Q: What does hybrid DFT (HSE06) give for pyrite-type ZnSe2 in #205?
A: The theoretical minimum direct band gap is 1.93 eV.

Q: What does hybrid DFT (HSE06) give for trigonal In2CuNaO4 in #164?
A: The theoretical minimum direct band gap is 2.65 eV.

Q: What does hybrid DFT (HSE06) give for rhombohedral GaInZn3S5 in #160?
A: The theoretical minimum direct band gap is 2.19 eV.

Q: What does r2SCAN+rVV10 give for MgCN2 in R-3m?
A: The theoretical minimum direct band gap is 5.14 eV.

Task: estimate the hybrid DFT (HSE06) result for KTeS in I-42d.
Answer: theoretical minimum direct band gap 1.60 eV

Q: What does hybrid DFT (HSE06) give for K3Sc2V3O12 in Ia-3d?
A: The theoretical minimum direct band gap is 4.82 eV.

Q: What does hybrid DFT (HSE06) give for NaAlF4 in Cmcm?
A: The theoretical minimum direct band gap is 9.39 eV.

Q: What does DFT (PBE) give for triclinic AlCsGe2Te6 in #1?
A: The theoretical minimum direct band gap is 1.06 eV.

Task: estimate the hybrid DFT (HSE06) result for trigonal Bi2Mg2Ba in #164.
Answer: theoretical minimum direct band gap 1.12 eV

Task: estimate the hybrid DFT (HSE06) result for tetragonal rutile SnO2.
Answer: theoretical minimum direct band gap 2.92 eV
In experiments on it, the band gap is 3.5 eV (rutile).

Task: estimate the hybrid DFT (HSE06) result for monoclinic CuLaTeSe in #11.
Answer: theoretical minimum direct band gap 1.72 eV

Task: estimate the hybrid DFT (HSE06) result for Sm3AuSnS7 in P63 (remark: 4f levels left out).
Answer: theoretical minimum direct band gap 2.71 eV

Q: What does hybrid DFT (HSE06) give for triclinic ZrCsBrCl6 in #2?
A: The theoretical minimum direct band gap is 3.13 eV.

Task: estimate the hybrid DFT (HSE06) result for trigonal HfAlGaS5 in #164.
Answer: theoretical minimum direct band gap 1.75 eV

Task: estimate the hybrid DFT (HSE06) result for tetragonal WSnO4 in #88.
Answer: theoretical minimum direct band gap 3.39 eV
In the lab, WSnO4 (β, P213) shows a band gap of 2.7 eV (approximate).

Q: What does DFT (r2SCAN) give for orthorhombic MgCa2N2 in #60?
A: The theoretical minimum direct band gap is 2.08 eV.

Task: estimate the hybrid DFT (HSE06) result for orthorhombic GaSnO4B in #62.
Answer: theoretical minimum direct band gap 3.94 eV

Q: What does r2SCAN+rVV10 give for rhombohedral CoO2H in #160?
A: The theoretical minimum direct band gap is 1.85 eV.

Task: estimate the hybrid DFT (HSE06) result for half-Heusler RhTiSb.
Answer: theoretical minimum direct band gap 2.40 eV and theoretical E_gap with SO coupling 1.44 eV

Q: What does hybrid DFT (HSE06) give for PdNbSbO5 in Pm?
A: The theoretical minimum direct band gap is 2.39 eV.

Task: estimate the hybrid DFT (HSE06) result for Cs2Sn2S3 in I213.
Answer: theoretical minimum direct band gap 1.64 eV

Q: What does hybrid DFT (HSE06) give for Ca4GeS5 in Imm2?
A: The theoretical minimum direct band gap is 1.67 eV and the theoretical density is 2.87 g/cc.

Q: What does DFT (r2SCAN) give for tetragonal SnBa2BrF5 in #99?
A: The theoretical minimum direct band gap is 5.12 eV.

Task: estimate the hybrid DFT (HSE06) result for orthorhombic CsAsO3 in #36.
Answer: theoretical minimum direct band gap 5.38 eV